| Compound | Space group | observed | Functional | Result |
|---|---|---|---|---|
| trigonal Cd3Mg3S5Te | P3m1 | - | PBEsol | crystallographic density D_x 3.858 g cm⁻³; mean nearest-neighbour (NN) spacing 2.499 Å; lattice parameter a 4.144 Å; c 20.20 Å; average distance from the Mg site to its 4 nearest neighbors 2.479 Å |
| rhombohedral ordered In0.5Ga0.5S | R3m | - | PBE+D3(BJ) | crystallographic density D_x 4.368 g cm⁻³; mean nearest-neighbour (NN) spacing 2.441 Å; lattice parameter a 3.723 Å; c 23.63 Å; average distance from the S site to its 3 nearest neighbors 2.441 Å |
| muriate of potash | - | density 1.99 g/cm³ (300 K), a = 6.293 Å (fcc, 298 K) | PBE | crystallographic density D_x 1.906 g cm⁻³; mean nearest-neighbour (NN) spacing 3.190 Å; lattice parameter a 6.381 Å; average distance from the K site to its 6 nearest neighbors 3.190 Å |
| orthorhombic GeSi2O6 | C222 | - | PBEsol | crystallographic density D_x 2.836 g cm⁻³; mean nearest-neighbour (NN) spacing 1.629 Å; lattice parameter a 5.140 Å; unit-cell edge length b 9.043 Å; c 5.664 Å; average distance from the Ge site to its 4 nearest neighbors 1.733 Å |
| trigonal ordered In0.5Ga0.5N | P3m1 | - | LDA | crystallographic density D_x 6.755 g cm⁻³; mean nearest-neighbour (NN) spacing 1.977 Å; lattice parameter a 3.324 Å; c 5.460 Å; average distance from the Ga site to its 4 nearest neighbors 1.981 Å |
| tetragonal LiBSiSe4 | I-4 | - | PBEsol | crystallographic density D_x 4.014 g cm⁻³; mean nearest-neighbour (NN) spacing 2.167 Å; lattice parameter a 5.776 Å; c 8.969 Å; average distance from the Se site to its 2 nearest neighbors 2.183 Å |
| tetragonal GeHf3O8 | P-4m2 | - | PBEsol | crystallographic density D_x 3.727 g cm⁻³; mean nearest-neighbour (NN) spacing 1.849 Å; lattice parameter a 6.142 Å; c 8.692 Å; average distance from the Hf site to its 4 nearest neighbors 1.928 Å |
| hexagonal Cu2TaN2Br | P-6m2 | - | LDA | crystallographic density D_x 9.184 g cm⁻³; mean nearest-neighbour (NN) spacing 2.109 Å; lattice parameter a 3.075 Å; c 9.185 Å; average distance from the Ta site to its 6 nearest neighbors 2.169 Å |